Computed values

When B2 MgAu is calculated with DFT (LDA), the formation energy from the elements is -0.7 eV per atom.